According to RPA@r2SCAN, MgHfZrPd (P4mm) has a formation energy of -0.41 eV/atom.

According to rev-vdW-DF2, HfTiTe$_{4}$ (#12) has a formation energy of -0.76 eV/atom.

At the rev-vdW-DF2 level, Hf$_{2}$Sn$_{2}$S$_{7}$Te (#8) shows a formation energy of -0.98 eV/atom.

According to r2SCAN, In2Te (C2/m) (remark: doubtful) has a formation energy of -0.26 eV/atom. Measurements on In2Te (phase not stated) find a formation enthalpy of -19 kcal/mol (298 K).

At the WC level, Mo$_{2}$RhCo (#59) (remark: doubtful: it includes the strain energy of another functional's geometry) shows a formation energy of -0.08 eV/atom.

At the mBEEF level, Pd$_{2}$Pt$_{2}$NiCu$_{3}$ (#99) (superlattice with a 1 + 1 repeat) (remark: doubtful: it includes the strain energy of another functional's geometry) shows a formation energy of -0.13 eV/atom.

According to rVV10, a two-dimensional crystal of SnHgSe$_{2}$ has a formation energy of -0.06 eV/atom.

At the r2SCAN level, BaSr$_{2}$CaIr$_{4}$ (#6) (superlattice with a 2 + 2 repeat) shows a formation energy of -0.34 eV/atom.

At the RPA@r2SCAN level, LaYAl2O6 (P4/mmm) (1 + 1 superlattice) shows a formation energy of -3.60 eV/atom.

At the PBEsol level, CePtSi (I41md) shows a formation energy of -1.07 eV/atom.

At the r2SCAN level, YNiPtB2C (Cmmm) (2 + 2 superlattice) shows a formation energy of -0.65 eV/atom.

At the vdW-DF-cx level, SbGaSe$_{2}$Te (#160) (remark: doubtful: it includes the strain energy of another functional's geometry) shows a formation energy of -0.26 eV/atom.

At the PBEsol level, SrCaAg$_{2}$AsP (#164) (superlattice with a 2 + 2 repeat) shows a formation energy of -0.77 eV/atom.

According to PBEsol, chalcopyrite MgSiAs2 (I-42d) has a formation energy of -0.29 eV/atom.

According to OFR2, Ir$_{3}$Rh$_{3}$Sn$_{2}$ (#166) (superlattice with a 1 + 1 repeat) (remark: doubtful: it includes the strain energy of another functional's geometry) has a formation energy of -0.09 eV/atom.

According to r2SCAN+SOC, AgLaPdPtAl$_{2}$ (#10) (superlattice with a 1 + 1 repeat) has a formation energy of -0.82 eV/atom.

At the r2SCAN level, Cs$_{2}$LaScCd$_{2}$S$_{6}$ (#38) (superlattice with a 2 + 2 repeat) shows a formation energy of -1.63 eV/atom.

At the r2SCAN level, MgCoPtSi$_{2}$ (#12) (superlattice with a 1 + 1 repeat) shows a formation energy of -0.43 eV/atom.

According to LDA, Li4Ag (I4/m) (remark: doubtful: it includes the strain energy of another functional's geometry) has a formation energy of -0.12 eV/atom.

At the PBEsol level, La$_{2}$MgPb (#225) shows a formation energy of -0.38 eV/atom.

At the PET-OMat-S (machine-learned potential) level, Cu$_{2}$TlInSe$_{4}$ (#82) (superlattice with a 1 + 1 repeat) shows a formation energy of -0.33 eV/atom.

At the optB88-vdW level, BaSrAu3Al4As (Pmm2) (1 + 1 superlattice) (remark: doubtful: it includes the strain energy of another functional's geometry) shows a formation energy of -0.70 eV/atom.

According to BEEF-vdW, ZrTiIr$_{6}$ (#225) (superlattice with a 1 + 1 repeat) (remark: doubtful: it includes the strain energy of another functional's geometry) has a formation energy of -0.70 eV/atom.

At the LAK level, BaSrIr$_{2}$ (#26) (remark: doubtful: it includes the strain energy of another functional's geometry) shows a formation energy of -0.42 eV/atom.